Compound, Space group, Case, measured, Theory, Remark, Result
B20 CoSi, P213, "(001) surface, 6.6 Å film", -, PET-OMat-S (machine-learned potential), -, surface energy 1.9 J/m2
CoAl, R-3m, "(10-10) surface, 5.4 Å film", -, revPBE, -, electron work function 3.9 eV
VSnSe₄, P2/m, -, -, rev-vdW-DF2, -, mean atomic volume 23 Å3/atom
NaAuPb, Fmmm, -, -, PET-OMAD-S (machine-learned potential), without LO-TO splitting, highest phonon wavenumber at q = 0 (without LO–TO splitting) 161 cm^-1
titania, P6₂22, "(112̄0) surface plane, 12.4-Å-thick slab", bulk TiO2 (phase not stated): band gap 3.2 eV (pure), HSE06 hybrid DFT, -, calculated E_g 4.8 eV
Al₂CTe, R3m, -, -, SevenNet-0 (machine-learned potential), -, compression modulus 32 GPa
K₂Ag₂SeTe, P4mm, -, -, DFT (PBEsol), -, unit-cell edge length a 4.581 Å; unit-cell parameter c 7.768 Å
Ba₂SrTi₃O₉, Amm2, "neutral vacant Ba site (site 1 of 2), 30-atom host supercell", -, DFT (PBEsol), -, mean outward displacement of first-shell atoms from the defect site 0.046 Å; displacement d_max of the most displaced host atom 0.067 Å